Calculated properties

| Formula | Symmetry | Functional | Remark | Formation energy from the elements [eV atom⁻¹] |
|---|---|---|---|---|
| CeLaTa2Te2 | P4mm | DFT (PBE) | - | -0.30 |
| Cd2CrO4 | Fmmm | DFT (PBEsol) | not the ground state | -1.30 |
| L12 Pt3In | Pm-3m | r2SCAN meta-GGA | - | -0.43 |
| VTi2HfN4 | P2/m, monoclinic | DFT (PBE) | - | -1.48 |
| WTiHf4Si2O16 | P-4m2, tetragonal | DFT (PBE) | doubtful: it includes the strain energy of another functional's geometry | -2.90 |
| SnSb2P2I2 | R3m, rhombohedral | DFT (PBE) | - | 0.07 |
| Mo2HfN3 | P-6m2, hexagonal | SCAN | doubtful: it includes the strain energy of another functional's geometry | -0.79 |
| Cu2SnGeO6 | R3 | DFT (PBE) | - | -1.04 |